Simulation summary

rev-vdW-DF2 predicts that TaF5 adsorbed on H-precovered (13.8 nm⁻²) Si-terminated TaSi2(10-12) (1.53 nm² cell) has a net QTAIM charge on the adsorbate of -0.17 e, a ΔWF on adsorption of 0.48 eV and a highest harmonic wavenumber of the adsorbate of 680 1/cm.
rev-vdW-DF2 predicts that CH3N(CH3)CH2CH2/Ni2Al3(10-11) (Al-terminated) has a net QTAIM charge on the adsorbate of -0.87 e, a Δφ on adsorption at 1.21 nm² per adsorbate of -0.70 eV and a highest harmonic wavenumber of the adsorbate of 3034 1/cm.
rev-vdW-DF2 predicts that Rh(acac)(CO)2 adsorbed on Rh(111) precovered with 5.1 C2H5 per nm² (1.57 nm² cell, acac: acetylacetonate) has a net QTAIM charge on the adsorbate of -0.47 e, a ΔWF on adsorption of -0.35 eV and a highest harmonic wavenumber of the adsorbate of 3110 1/cm.
rev-vdW-DF2 predicts that HCO on Ru(0001) with 1.9 preadsorbed MeCp ligands per nm² (1.59 nm² cell) (remark: an adsorbed state may be short-lived) has a net QTAIM charge on the adsorbate of -0.51 e, a ΔWF on adsorption of 0.01 eV and a highest harmonic wavenumber of the adsorbate of 2784 1/cm.